DFT-PBEsol gives AlInMgO6Sn (#146) (remark: doubtful) a hole eff. mass (directional harmonic avg.) of 1.700 m_e. DFT-HSE06 gives Ba2MgAgAl4 (C2/m) (+0.8% uniaxial strain along [010]) a V/N of 28.7 A^3/atom. DFT-r2SCAN predicts that CuHf3PtZr3 (#146) has a density of 11.20 g cm⁻³, an average nearest-neighbor distance ⟨dNN⟩ of 2.772 Å, a length of lattice vector a of 7.649 Å, a length of lattice vector c of 9.371 Å and an average of the 12 shortest interatomic distances from the Cu site of 3.026 Å. SCC-DFTB+LJ (tight binding) gives C4H10 (P21/c) (at 2 GPa) (remark: doubtful) a hole eff. mass (directional harmonic avg.) of 4.574 m_e.